Calculations on W$_2$MoReS$_8$ (Pmm2, orthorhombic) with rev-vdW-DF2 yield a formation energy of -0.85 eV/atom.

Calculations on a sheet of SiH (P-3m1) (1 layer) with r²SCAN+rVV10 yield a formation energy of 0.08 eV/atom.

With DFT (PBEsol), we obtain for PtAs (P63/mmc) a formation energy of -0.26 eV/atom.

Calculations on TiMoN$_2$ (P$\bar{6}$m2, hexagonal) with DFT (PBEsol) yield a formation energy of -1.12 eV/atom.

With DFT (PBEsol), we obtain for La$_2$Ni$_8$AlGa (P$\bar{6}$m2, hexagonal) a formation energy of -0.41 eV/atom.

With DFT-LDA, we obtain for W$_2$MoS$_6$O$_3$ (Cmmm, orthorhombic) (remark: doubtful: it includes the strain energy of another functional's geometry) a formation energy of -0.90 eV/atom.

With revPBE+D3(BJ), we obtain for a two-dimensional (2D) nanosheet of As$_2$Se$_3$ (C2/m, monoclinic) (1 layer) (remark: doubtful: it includes the strain energy of another functional's geometry) a formation energy of 0.03 eV/atom.

Calculations on CaPd$_2$As$_2$ (I4/mmm, tetragonal) with DFT-LDA (remark: doubtful: it includes the strain energy of another functional's geometry) yield a formation energy of -0.77 eV/atom.

With DFT (PBEsol), we obtain for Al3PAsSb (Cm) a formation energy of -0.34 eV/atom.

In the lab, CdSnP2 (I-42d) shows a formation enthalpy of -89.8 kJ/mol, or -0.233 eV/atom. Calculations on CdSnP$_2$ (P3m1, trigonal) with PET-OMat-S (machine-learned potential) yield a formation energy of -0.04 eV/atom.

With PBE+D3(BJ), we obtain for a two-dimensional (2D) nanosheet of BiSbSe$_3$ (R3m, rhombohedral) (1 layer) a formation energy of -0.26 eV/atom.

Calculations on a sheet of HfSTe (P3m1) (1 layer) with PET-OMat-S (machine-learned potential) (remark: doubtful: it includes the strain energy of another functional's geometry) yield a formation energy of -1.19 eV/atom.

With DFT (PBEsol), we obtain for LiMg$_4$B$_3$N$_6$ (Im$\bar{3}$m, cubic) a formation energy of -0.80 eV/atom.

With r2SCAN meta-GGA, we obtain for ordered W$_{0.75}$Mo$_{0.25}$Se$_2$ (Pm, monoclinic) (remark: doubtful: it includes the strain energy of another functional's geometry) a formation energy of -0.53 eV/atom.

With PET-OMAD-S (machine-learned potential), we obtain for ordered In$_{0.25}$Ga$_{0.75}$Sb (Amm2, orthorhombic) a formation energy of -0.10 eV/atom.

With PET-OMat-S (machine-learned potential), we obtain for HfZrTi$_6$Si$_8$ (Cmmm, orthorhombic) a formation energy of -0.51 eV/atom.

With SCAN, we obtain for BNbO4 (I41/amd) (remark: doubtful: it includes the strain energy of another functional's geometry) a formation energy of -2.89 eV/atom.

With r2SCAN meta-GGA, we obtain for ordered CdSe$_{0.75}$S$_{0.25}$ (P$\bar{4}$3m, cubic) a formation energy of -0.76 eV/atom.

With DFT-LDA, we obtain for Sc$_2$AlN$_3$ (Immm, orthorhombic) (remark: doubtful: it includes the strain energy of another functional's geometry) a formation energy of -1.97 eV/atom.

With PBEsol+D3(BJ), we obtain for Cd$_4$Se$_2$STe (Pmm2, orthorhombic) (remark: doubtful: it includes the strain energy of another functional's geometry) a formation energy of -0.45 eV/atom.

With DFT (PBEsol), we obtain for MgInGaSnN$_4$ (Pm, monoclinic) a formation energy of -0.32 eV/atom.

Calculations on CdSiCl$_6$ (R3, rhombohedral) with rev-vdW-DF2 yield a formation energy of -1.18 eV/atom.

Calculations on SnSi$_2$Ge$_3$ (Cm, monoclinic) with DFT (PBEsol) yield a formation energy of 0.05 eV/atom.

With r2SCAN meta-GGA, we obtain for PbSiGe$_2$ (P3m1, trigonal) (remark: doubtful: it includes the strain energy of another functional's geometry) a formation energy of 0.25 eV/atom.